Computed values

| Compound | Symmetry | Functional | Mixing enthalpy with respect to Cm MgHg2S3 and Cm MgHg2Se3 [meV/atom] |
|---|---|---|---|
| Hg2MgSSe2 | P1 | r2SCAN+rVV10+SOC | -0.448 |